At the rev-vdW-DF2 level, the (110) surface of RhAl8 (I4/mmm) (11.9 Å film) (remark: doubtful: it includes the strain energy of another functional's geometry) shows a γ_surf of 1.12 J/m².
At the DFT (r2SCAN) level, Mg2AgAlSe4 (I-42m, tetragonal) shows a cell volume per atom of 25.4 A^3/atom.